Simulation summary

We ran r2SCAN+U+rVV10 on Mn3RbCs2Cl9 in R-3m, #166 and found that its average Cs Bader charge is 0.88 e, its average Rb Bader charge is 0.89 e, its average Mn Bader charge is 1.44 e and its average Cl Bader charge is -0.78 e.